We ran DFT-r2SCAN on CaScPt2Zn [I-4m2] and found that its elastic stiffness C11 is 113 GPa, its elastic stiffness C12 is 81.1 GPa, its elastic stiffness C13 is 85.5 GPa, its elastic stiffness C33 is 181 GPa, its elastic stiffness C44 is 24.2 GPa and its elastic stiffness C66 is 46.5 GPa.